When Pt2CuAl (space group P4/mmm) is calculated with r2SCAN+SOC, the atomic volume is 13.7 Å³ per atom.
We ran r2SCAN+rVV10 on MoAu6Al (space group P4/mmm) (remark: not the ground state) and found that its N(E) within ~0.2 eV of EF is 0.402 states/eV per atom, its spin polarization P close to the Fermi level is -30.42 % and its highest spin magnetic moment among all atomic sites is 2.637 Bohr magnetons.